* SnPb3SSe2Te (Fmmm): PET-OMat-S (machine-learned potential) volume 30.1 Å³/atom
* ordered Mg₀.₅Zn₀.₅Se (R3m): PBEsol Debye temperature from elastic constants 250.4 K
* Mo₂SSe₂Te (Pm), -1% uniaxial strain along [010]: rev-vdW-DF2 total energy per atom referenced to zero strain 1.141 meV atom⁻¹, uniaxial stress σ (positive in tension) -1.669 GPa
* Ti₃Fe₃Sn₂ (P-6m2): MACE-MPA-0 (machine-learned potential) bulk modulus B0 91 GPa
* NaYBiI (P4/mmm): r2SCAN+rVV10 (remark: doubtful) DOS within ~0.2 eV of EF 0.026 states/eV per atom
* Ti2NbMo3 (Cmmm), +2.4% biaxial strain in the (001) plane: PBEsol longest center-to-vertex distance in the Ti coordination polyhedron 3.244 angstrom, strain component in the direction normal to (001) -2.605 %
* ordered Hg₀.₅Zn₀.₅Te (P-4m2): PBEsol ΔEf -0.26 eV per atom
* Sn₂Sb₂Se₅ (Cm), +1.6% biaxial strain in the (001) plane: PBEsol (remark: doubtful) total energy per atom referenced to zero strain 4.153 meV atom⁻¹